Calculated properties

compound & symmetry & case & theory & remark & result \\
\hline
MgZn3Te4 & P-43m & -3% biaxial strain in the (110) plane & MACE-MPA-0+D3(BJ) (machine-learned potential) & - & E(ε) − E(0) 12.76 meV/atom; direction-averaged in-plane stress σ$_{ip}$ (positive for tension) -2.210 GPa \\
1T-hafnium(IV) selenide & P$\bar{3}$m1, trigonal & uniaxial strain ε = +0.8% along [1$\bar{1}$00] & rVV10 & - & E(ε) − E(0) 0.532 meV/atom; uniaxial stress (+ tensile, − compressive) 0.828 GPa \\
orthorhombic Ta$_{2}$PtPd & Cmmm, orthorhombic & under biaxial strain of +1.5% in the (001) plane, other dimensions fixed & BEEF-vdW & doubtful & E(ε) − E(0) 11.56 meV/atom \\
wurtzite aluminium arsenide & - & uniaxial strain ε = +2.4% along [0001] & r²SCAN & - & E(ε) − E(0) 5.975 meV/atom; uniaxial stress (+ tensile, − compressive) 3.484 GPa \\
monoclinic Na$_{3}$LiSr$_{2}$O$_{4}$ & Cm, monoclinic & under biaxial strain of +2% in the (100) plane, other dimensions fixed & r²SCAN & - & E(ε) − E(0) 5.935 meV/atom; direction-averaged in-plane stress σ$_{ip}$ (positive for tension) 3.123 GPa \\
anti-CdI2-type dititanium monoxide & - & shear strain of +4.5% between the [11$\bar{2}$0] and [1$\bar{1}$00] directions & PET-OMat-S (machine-learned potential) & - & E(ε) − E(0) 8.325 meV/atom; shear stress component 5.049 GPa \\
InN & F-43m & +1.2% uniaxial strain along [111] & r²SCAN+D4 & - & E(ε) − E(0) 1.432 meV/atom; uniaxial stress (+ tensile, − compressive) 2.559 GPa \\
monoclinic MgCd$_{2}$HgS$_{4}$ & Pm, monoclinic & uniaxial strain ε = +1.2% along [001] & GGA-PBEsol & - & E(ε) − E(0) 0.518 meV/atom; uniaxial stress (+ tensile, − compressive) 0.576 GPa \\
Hf2GeN & P63/mmc & +2.4% biaxial strain in the (0001) plane & LDA & doubtful & E(ε) − E(0) 10.28 meV/atom \\
orthorhombic Al$_{3}$N$_{2}$P & Imm2, orthorhombic & +1.6% biaxial strain parallel to (001) & LDA & - & E(ε) − E(0) 3.772 meV/atom; direction-averaged in-plane stress σ$_{ip}$ (positive for tension) 2.873 GPa \\
Al$_2$GaInP$_4$ & #8 & (001) plane strained biaxially by -4.5%, remaining dimensions unchanged & GFN1-xTB (tight binding) & - & E(ε) − E(0) 53.20 meV/atom; direction-averaged in-plane stress σ$_{ip}$ (positive for tension) -9.211 GPa \\
tetragonal Na$_{2}$TlNbO$_{4}$ & I$\bar{4}$2m, tetragonal & -2% biaxial strain parallel to (001) & GGA-PBEsol & - & E(ε) − E(0) 2.209 meV/atom; direction-averaged in-plane stress σ$_{ip}$ (positive for tension) -0.983 GPa \\
orthorhombic InAl$_{3}$Sb$_{4}$ & Pmm2, orthorhombic & uniaxial strain ε = +1.6% along [100] & vdW-DF2 & - & E(ε) − E(0) 1.523 meV/atom; uniaxial stress (+ tensile, − compressive) 0.891 GPa \\
Al4CO4 & Cmc21 & +0.75% uniaxial strain along [001] & CHGNet 0.3.0 (machine-learned potential) & - & E(ε) − E(0) 0.191 meV/atom; uniaxial stress (+ tensile, − compressive) 0.636 GPa \\
hexagonal Mg$_{2}$CoSn & P6$_{3}$/mmc, hexagonal & uniaxial strain ε = +2% along [11$\bar{2}$0] & SevenNet-0 (machine-learned potential) & - & E(ε) − E(0) 1.345 meV/atom; uniaxial stress (+ tensile, − compressive) 1.174 GPa \\
rhombohedral Bi$_{3}$AsSe$_{6}$ & R3m, rhombohedral & +2% biaxial strain parallel to (0001) & r²SCAN+D3(BJ) & - & E(ε) − E(0) 6.174 meV/atom; direction-averaged in-plane stress σ$_{ip}$ (positive for tension) 1.769 GPa \\
fluorite thorium(IV) oxide & - & uniaxial strain ε = -2.25% along [111] & GGA-PBEsol & - & E(ε) − E(0) 5.102 meV/atom; uniaxial stress (+ tensile, − compressive) -4.957 GPa \\
monoclinic SnSi$_{2}$Ge$_{3}$ & Cm, monoclinic & +1% biaxial strain parallel to (001) & r²SCAN & - & E(ε) − E(0) 2.209 meV/atom; direction-averaged in-plane stress σ$_{ip}$ (positive for tension) 1.478 GPa \\
Tl2SiSe3 & P-1 & -1.6% biaxial strain in the (001) plane & GGA-PBEsol & - & E(ε) − E(0) 1.815 meV/atom; direction-averaged in-plane stress σ$_{ip}$ (positive for tension) -0.623 GPa \\
orthorhombic InSnF$_{5}$ & Immm, orthorhombic & +0.75% biaxial strain parallel to (001) & SevenNet-0 (machine-learned potential) & - & E(ε) − E(0) 0.837 meV/atom; direction-averaged in-plane stress σ$_{ip}$ (positive for tension) 0.841 GPa \\
CaO$_6$PbSrZr & R3, #146 & -0.8% axial strain in the [1-100] direction & r²SCAN+rVV10 & - & E(ε) − E(0) 0.520 meV/atom; uniaxial stress (+ tensile, − compressive) -1.490 GPa \\
trigonal InAlPAs & P3m1, trigonal & uniaxially strained by -4.5% along [1$\bar{1}$00], zero transverse strain & r²SCAN & - & E(ε) − E(0) 20.47 meV/atom; uniaxial stress (+ tensile, − compressive) -6.101 GPa \\
cubic AlSb (aluminium antimonide) & F$\bar{4}$3m, cubic & +0.75% biaxial strain parallel to (110) & AM05 & - & E(ε) − E(0) 1.101 meV/atom; direction-averaged in-plane stress σ$_{ip}$ (positive for tension) 0.789 GPa \\
tetragonal SiGe & P$\bar{4}$m2, tetragonal & uniaxial strain ε = +1% along [100] & LDA & - & E(ε) − E(0) 0.939 meV/atom; uniaxial stress (+ tensile, − compressive) 1.447 GPa \\